Computed values

Crystal & Symmetry & Method & Energy above the ground-state hull [meV/atom] & Cohesion energy [eV per atom] & Volumetric mass density [g/cc] & Formation energy per atom including spin-orbit coupling [eV per atom] \\
\hline
Rb3Hg2ZnF9 & P-3m1, No. 164 & r²SCAN & 5 & 3.22 & 5.88 & -2.380 \\